CoMnNiPd(110) [Pmm2], 8.5 Å thick film
functional: DFT (PBEsol)
vacuum work function: 4.85 eV